Simulation summary

compound & case & method & remark & result \\
\hline
amorphous Al$_{0.92}$Zr$_{0.08}$O$_{1.54}$ & - & r2SCAN+rVV10 & a learned potential made the glass & Cahill-Pohl minimum thermal conductivity at room temperature 1.4 W m⁻¹ K⁻¹; high-temperature limit of the Cahill-Pohl minimum thermal conductivity 1.8 W m⁻¹ K⁻¹; longitudinal elastic wave speed 7.70 km/s; transverse sound velocity 4.23 km/s \\
amorphous C-Si-H (22 at.% Si and 21 at.% H, balance C, ρ = 2.175 g/cm³) & - & r2SCAN+rVV10 & a learned potential made the glass; this method failed its lab check; its conductivities tend to be low & κ$_{AF}$ at 100 K 0.362 W m⁻¹ K⁻¹; κ$_{AF}$ at 150 K 0.551 W m⁻¹ K⁻¹; κ$_{AF}$ at 200 K 0.687 W m⁻¹ K⁻¹; κ$_{AF}$ at 250 K 0.784 W m⁻¹ K⁻¹; κ$_{AF}$ at 400 K 0.943 W m⁻¹ K⁻¹; κ$_{AF}$ at 500 K 0.995 W m⁻¹ K⁻¹ \\
amorphous SiMgO$_x$N$_y$ (Si:Mg = 73:27, O:N = 27:73) & - & r2SCAN+rVV10 & a learned potential made the glass & harmonic phonon specific heat at 500 K 0.988 J/g·K; harmonic phonon specific heat at 600 K 1.05 J/g·K \\
amorphous Hf–Si–O (16.7 at.% Hf, 16.7 at.% Si and 66.7 at.% O) & Ir atom occupying a Hf site (IrHf), averaged over sites, Fermi level at the valence band maximum, referenced to fcc Ir and hcp Hf & r2SCAN & the same calculation in HSE06 failed its lab check; a learned potential made the glass & formation energy for q = +1 8.97 eV; formation energy for q = 0 9.98 eV; formation energy for q = -1 11.80 eV; formation energy for q = -2 14.96 eV; formation energy for q = -3 18.58 eV \\
amorphous Ge$_{0.4}$Te$_{0.42}$Se$_{0.18}$ & - & r2SCAN+rVV10 & a learned potential made the glass; this method failed its lab check; its conductivities tend to be low & κ$_{AF}$ at 100 K 0.137 W m⁻¹ K⁻¹; κ$_{AF}$ at 150 K 0.143 W m⁻¹ K⁻¹; κ$_{AF}$ at 200 K 0.145 W m⁻¹ K⁻¹; κ$_{AF}$ at 250 K 0.147 W m⁻¹ K⁻¹; κ$_{AF}$ at 400 K 0.148 W m⁻¹ K⁻¹; κ$_{AF}$ at 500 K 0.148 W m⁻¹ K⁻¹ \\
amorphous Fe$_{0.56}$Cr$_{0.18}$B$_{0.26}$ & - & r2SCAN & a learned potential made the glass; this method failed its lab check & phononic thermal conductivity k$_{ph}$ at room temperature 0.86 W m⁻¹ K⁻¹ \\
amorphous Ge$_{0.15}$Si$_{0.21}$Te$_{0.56}$Se$_{0.08}$ & - & r2SCAN+rVV10 & a learned potential made the glass; this method failed its lab check; its conductivities tend to be low & κ$_{AF}$ at 600 K 0.124 W m⁻¹ K⁻¹ \\
an amorphous solid of 13.0% La2O3, 24.0% B2O3, 10.0% SiO2, 53.0% MgO by moles & - & r2SCAN+rVV10 & a learned potential made the glass & average BEC of B 2.10 e; average BEC of La 3.92 e; average BEC of Mg 2.05 e; average BEC of O -1.85 e; average BEC of Si 2.98 e \\
amorphous Ge$_{0.31}$As$_{0.12}$Te$_{0.47}$Se$_{0.1}$ & - & r2SCAN with HSE06's shift & a learned potential made the glass & index of refraction (n) for 1550 nm light 4.009 \\
amorphous Si–B (46 at.% Si and 54 at.% B, ρ = 2.346 g/cm³) & - & r2SCAN+rVV10 & a learned potential made the glass & elastic modulus 165.370 GPa; mean coordination number ⟨r⟩ 4.913; avg. bond length 2.027 angstrom; ΔE$_f$ 0.309 eV/atom; pressure -3.430 GPa \\
amorphous LaAlO3 & Y on La's site, mean over sites & r2SCAN & the same calculation in HSE06 failed its lab check; a learned potential made the glass & (+/0) level relative to the valence band maximum 0.20 eV; (0/−) level relative to the valence band maximum 4.02 eV \\
amorphous Al66Mg22Zr12 oxide & - & r2SCAN+rVV10 & a learned potential made the glass; this method failed its lab check; its conductivities tend to be low & κ$_{AF}$ at 100 K 0.538 W m⁻¹ K⁻¹; κ$_{AF}$ at 150 K 0.834 W m⁻¹ K⁻¹; κ$_{AF}$ at 200 K 1.05 W m⁻¹ K⁻¹; κ$_{AF}$ at 250 K 1.21 W m⁻¹ K⁻¹; κ$_{AF}$ at 400 K 1.47 W m⁻¹ K⁻¹; κ$_{AF}$ at 500 K 1.55 W m⁻¹ K⁻¹ \\
amorphous Si-H-N-C (24 at.% H, 15 at.% N and 12 at.% C, balance Si, ρ = 2.322 g/cm³) & - & r2SCAN+rVV10 & a learned potential made the glass; this method failed its lab check; its conductivities tend to be low & Allen-Feldman thermal conductivity at room temperature 0.713 W m⁻¹ K⁻¹; α(300 K) 0.380 mm²/s \\
amorphous Co63Nb20Ta10Fe7 & - & r2SCAN & a learned potential made the glass; some cells are partly ordered & harmonic phonon specific heat at 500 K 0.312 J/g·K; harmonic phonon specific heat at 600 K 0.315 J/g·K \\
amorphous Al57Sr43 oxide & - & r2SCAN+rVV10 & a learned potential made the glass; this method failed its lab check; its conductivities tend to be low & Allen-Feldman thermal conductivity at room temperature 0.750 W m⁻¹ K⁻¹; α(300 K) 0.365 mm²/s \\
amorphous TeO$_2$–Li$_2$O (80 mol% TeO$_2$, 20 mol% Li$_2$O) & - & r2SCAN+rVV10 & a learned potential made the glass & average BEC of Li 1.15 e; average BEC of O -2.01 e; average BEC of Te 3.96 e \\
amorphous Co57B34P9 & - & r2SCAN & a learned potential made the glass & harmonic phonon specific heat at 500 K 0.568 J/g·K; harmonic phonon specific heat at 600 K 0.584 J/g·K \\
amorphous Al$_{0.64}$Y$_{0.36}$O$_{1.5}$ & - & r2SCAN+rVV10 & a learned potential made the glass & electronic dielectric constant 3.20; total static dielectric constant 12.5 \\
amorphous Zr$_{0.51}$Bi$_{0.3}$Ti$_{0.19}$O$_{1.85}$ & - & r2SCAN+rVV10 & a learned potential made the glass; this method failed its lab check; its conductivities tend to be low & κ$_{AF}$ at 100 K 0.377 W m⁻¹ K⁻¹; κ$_{AF}$ at 150 K 0.539 W m⁻¹ K⁻¹; κ$_{AF}$ at 200 K 0.657 W m⁻¹ K⁻¹; κ$_{AF}$ at 250 K 0.740 W m⁻¹ K⁻¹; κ$_{AF}$ at 400 K 0.870 W m⁻¹ K⁻¹; κ$_{AF}$ at 500 K 0.909 W m⁻¹ K⁻¹ \\
amorphous Si$_{0.15}$Sb$_{0.15}$Se$_{0.7}$ & - & r2SCAN+rVV10 & a learned potential made the glass & ρ 4.183 g cm⁻³; elastic modulus 13.849 GPa; mean coordination number ⟨r⟩ 2.517; avg. bond length 2.435 angstrom; ΔE$_f$ -0.238 eV/atom \\
amorphous Sn$_{0.35}$In$_{0.26}$Ga$_{0.24}$Si$_{0.15}$O$_{1.75}$ & - & r2SCAN+rVV10 & a learned potential made the glass; this method failed its lab check; its conductivities tend to be low & Allen-Feldman thermal conductivity at room temperature 0.720 W m⁻¹ K⁻¹; α(300 K) 0.301 mm²/s \\
amorphous Zr$_{0.5}$Ta$_{0.19}$Ti$_{0.17}$Al$_{0.14}$O$_{2.025}$ & - & r2SCAN+rVV10 & a learned potential made the glass; this method failed its lab check; its conductivities tend to be low & Allen-Feldman thermal conductivity at room temperature 0.953 W m⁻¹ K⁻¹; α(300 K) 0.383 mm²/s \\
amorphous SiMgBO$_x$N$_y$ (Si:Mg:B = 68:22:10, O:N = 75:25) & - & r2SCAN+rVV10 & a learned potential made the glass & electronic dielectric constant 2.68; total static dielectric constant 6.28 \\
amorphous Al$_{0.54}$Na$_{0.25}$P$_{0.11}$Si$_{0.1}$O$_{1.41}$ & - & r2SCAN+rVV10 & a learned potential made the glass; this method failed its lab check; its conductivities tend to be low & κ$_{AF}$ at 600 K 1.13 W m⁻¹ K⁻¹ \\
amorphous Co$_{0.54}$Fe$_{0.3}$B$_{0.16}$ & - & r2SCAN & a learned potential made the glass & ρ 8.063 g cm⁻³; mean coordination number ⟨r⟩ 12.2; avg. bond length 2.451 angstrom; ΔE$_f$ 0.020 eV/atom \\
amorphous Ti63Hf37 oxide & - & r2SCAN+rVV10 & a learned potential made the glass & electronic dielectric constant 5.09; total static dielectric constant 25.0 \\
amorphous C83Si10N7 at 3.096 g/cm³ & - & r2SCAN+rVV10 & a learned potential made the glass; the glass is under strong stress; this method failed its lab check; its conductivities tend to be low & κ$_{AF}$ at 600 K 2.53 W m⁻¹ K⁻¹ \\
amorphous Zn$_{0.58}$Sn$_{0.31}$Mg$_{0.11}$O$_{1.31}$ & - & r2SCAN+rVV10 & a learned potential made the glass; this method failed its lab check; its conductivities tend to be low & κ$_{AF}$ at 600 K 0.922 W m⁻¹ K⁻¹ \\
amorphous As$_{0.08}$Sb$_{0.6}$S$_{0.32}$ & - & r2SCAN+rVV10 & a learned potential made the glass; this method failed its lab check; its conductivities tend to be low & κ$_{AF}$ at 600 K 0.172 W m⁻¹ K⁻¹ \\
amorphous Ge$_{0.36}$Sb$_{0.06}$Te$_{0.58}$ & - & r2SCAN+D3 & a learned potential made the glass & formation energy E$_f$ 0.038 eV/atom \\
amorphous B69H21N10 at 1.824 g/cm³ & - & r2SCAN+rVV10 & a learned potential made the glass; the alloy has partly unmixed; this method failed its lab check; its conductivities tend to be low & κ$_{AF}$ at 600 K 1.24 W m⁻¹ K⁻¹ \\
amorphous Ge41Sb25Se34 & - & r2SCAN with HSE06's shift & a learned potential made the glass; this method failed a lab check: Tauc gap, between like materials & calculated Tauc gap energy E$_T$ 0.584 eV \\